Within r2SCAN+rVV10, Sr in place of Hf at the 180° domain wall on (100) in polar orthorhombic (Pca21) HfO2 (with the tetragonal pattern kept and the polar layers in register, charge -2, defect at (0, 0, 0) of the non-polar parent's cell, one defect per 51 Å² of wall) is found to have a shortest bond distance around Sr at the energetically preferred domain-wall site of 2.28 Å, a Bader partial charge of the strontium atom at its most favorable site at the domain wall of 1.59 e, a distance from Sr to its nearest bonded neighbor in the preferred domain of 2.24 Å and a q_Bader(Sr) in the preferred domain of 1.58 e.